Relaxed structures from a DFT study of Hf on Al's site next to Mg on Al's site in Al2O3 (C2/m); on the Al site with 6 O at a mean 1.93 Å and the Al site with 6 O at a mean 1.93 Å

They can include metastable forms, forms that only their symmetry keeps from distorting, and reference structures, such as a clean host or a free molecule. Many lattices were held, and may come from another functional. Learned potentials proposed many of the starting structures, and made any amorphous part.

A supercell with the defect (74 Al, 1 Hf, 1 Mg and 114 O atoms, charge +1, net moment 1 μB), relaxed in HSE06:
190
Lattice="1.3533 11.64 -5.4554 -10.4556 5.82 -5.4297 3.1978 7.275 10.8979" pbc="T T T"
Al -8.436 14.545 -9.27
Al -8.378 17.453 -9.253
O -8.035 11.634 -7.574
O -8.024 14.549 -7.568
O -8.005 17.441 -7.538
Al -5.22 13.087 -7.06
Al -5.225 16.013 -7.06
O -4.288 11.63 -6.776
O -4.298 14.551 -6.791
Al -2.473 14.518 -6.494
Al -8.334 10.18 -6.441
Al -8.329 13.091 -6.441
Al -8.312 15.99 -6.415
O -0.614 11.501 -5.855
O -6.502 10.182 -5.813
O -6.505 13.097 -5.809
O -6.501 16.003 -5.794
O -6.503 18.921 -5.789
O -8.459 8.724 -5.095
O -2.591 10.17 -5.052
O -8.47 11.656 -5.088
O -2.663 13.073 -5.131
O -8.494 14.554 -5.064
O -2.694 16.029 -5.102
Al -0.746 10.071 -4.558
Al -6.651 8.729 -4.463
Al -6.655 11.639 -4.458
Mg -0.712 13.043 -4.525
Al -6.662 5.818 -4.448
Al -6.677 14.544 -4.44
Al -6.67 17.468 -4.431
Al -6.661 20.374 -4.431
O -4.829 8.726 -4.12
O 1.066 10.206 -4.107
O -4.835 11.63 -4.114
O 1.201 13.102 -4.058
O -4.851 14.537 -4.112
O -4.84 17.485 -4.115
Al -3.9 13.092 -3.854
Al -3.887 7.274 -3.844
Al -3.903 10.178 -3.834
Al -3.967 16.009 -3.825
O -6.978 4.369 -3.311
O -7 7.284 -3.314
O -1.047 8.691 -3.339
O -6.997 10.183 -3.316
O -6.996 13.085 -3.309
O -6.969 16.005 -3.304
O -6.984 18.921 -3.299
O -6.972 21.826 -3.304
O -1.031 11.462 -3.211
O -1.144 14.506 -3.174
O -3.516 4.381 -2.128
O -3.498 7.303 -2.137
O -3.456 10.209 -2.134
O -3.469 13.078 -2.141
O -3.485 16.007 -2.138
O -3.481 18.913 -2.126
Al -0.646 5.831 -1.635
Al -6.588 7.296 -1.606
Al -0.659 8.72 -1.63
Al -6.589 10.195 -1.606
Al -6.578 13.096 -1.604
Al -6.571 16 -1.597
Al -6.568 18.907 -1.598
Al -6.553 21.809 -1.61
Al -0.647 14.538 -1.509
Al -0.647 17.509 -1.532
Al -0.618 11.616 -1.439
O 0.262 4.368 -1.298
O -5.657 5.842 -1.325
O 0.285 7.278 -1.329
O -5.639 8.748 -1.326
O 0.298 10.158 -1.299
O -5.639 11.641 -1.323
O 0.297 13.08 -1.297
O -5.629 14.544 -1.324
O 0.276 16.024 -1.35
O -5.633 17.454 -1.314
O -5.627 20.357 -1.313
Al -3.831 5.854 -1.027
Al -3.8 8.748 -0.992
Al -3.81 11.651 -0.984
Al 2.145 13.089 -0.976
Al -3.791 14.549 -0.997
Al -3.795 17.462 -0.991
Al -3.788 20.366 -0.991
O -1.979 2.944 -0.474
O -1.963 5.919 -0.405
O -1.949 8.76 -0.371
O -7.856 10.197 -0.334
O -1.97 11.65 -0.327
O -7.856 13.105 -0.343
O -1.966 14.545 -0.327
O -1.964 17.458 -0.347
O -3.946 7.3 0.372
O -3.949 10.195 0.367
O 1.96 11.643 0.376
O -3.953 13.096 0.369
O 1.953 14.557 0.376
O -3.947 16.002 0.366
O -3.944 18.911 0.37
O -3.952 21.826 0.378
Al -2.1 7.372 0.98
Al -2.122 10.22 1.019
Al -8.013 11.641 1.02
Al -2.133 13.111 1.035
Al -2.128 16.007 1.017
Al -2.122 18.915 1.009
Hf -2.078 4.354 1.075
O -0.249 7.277 1.329
O -6.175 8.737 1.336
O -0.27 10.209 1.32
O -6.173 11.641 1.335
O -0.278 13.096 1.326
O -6.172 14.55 1.331
O -0.278 15.997 1.311
O -6.172 17.459 1.333
O -0.279 18.903 1.317
O -6.169 20.366 1.331
O -0.085 4.366 1.391
Al 0.779 5.877 1.644
Al -5.239 7.286 1.625
Al 0.668 8.753 1.612
Al -5.24 10.189 1.624
Al 0.677 11.653 1.632
Al -5.243 13.096 1.623
Al 0.664 14.549 1.62
Al -5.238 16.003 1.614
Al 0.658 17.452 1.618
Al -5.232 18.911 1.616
Al 0.818 2.874 1.665
O -2.408 8.775 2.138
O -2.434 17.455 2.139
O -2.429 20.366 2.133
O -2.433 5.978 2.213
O -2.437 11.656 2.153
O -2.438 14.557 2.153
O 1.076 8.744 3.316
O -4.831 10.179 3.329
O 1.078 11.643 3.329
O -4.839 13.091 3.328
O 1.062 14.537 3.32
O -4.854 15.999 3.324
O 1.035 17.434 3.323
O 1.066 20.346 3.295
O 1.12 2.916 3.379
O 1.098 5.846 3.356
Al -2.018 17.453 3.839
Al -2.017 8.752 3.85
Al -2.018 11.644 3.856
Al -2.021 14.543 3.853
O -1.074 10.197 4.132
O -1.08 13.094 4.133
O -1.089 15.996 4.138
O -1.061 7.313 4.157
O -6.975 11.619 4.155
O -6.999 14.532 4.163
Al 0.744 15.98 4.44
Al 0.777 4.38 4.482
Al 0.775 7.3 4.473
Al 0.765 10.189 4.458
Al -5.136 11.633 4.464
Al 0.758 13.087 4.46
Al -5.145 14.54 4.462
Al 0.751 18.905 4.451
O -3.313 8.73 5.091
O 2.597 10.184 5.076
O -3.308 11.632 5.094
O 2.596 13.086 5.08
O -3.308 14.539 5.091
O 2.597 15.961 5.058
O 0.601 5.821 5.83
O 0.612 8.732 5.818
O 0.605 11.637 5.819
O -5.284 13.075 5.821
O 0.605 14.541 5.813
Al 2.446 8.723 6.441
Al 2.445 11.627 6.429
Al 2.445 14.51 6.432
Al -3.469 10.184 6.458
O -1.626 10.179 6.775
O -1.628 13.097 6.776
Al -0.694 8.719 7.048
Al -0.695 11.638 7.058
O 2.139 7.271 7.58
O 2.144 10.18 7.559
O 2.132 13.077 7.571
Al 2.559 10.176 9.249
Al 2.535 7.247 9.287
